PBEsol+U+V (U and V by linear response) gives Mo3VO6 (R3, No. 146) (element: Mo) a maximum atomic moment m_max within PBEsol+U+V of 1.71 μ_B. r2SCAN gives V3AsSe3 (P63/m) a formation energy of -0.87 eV atom⁻¹.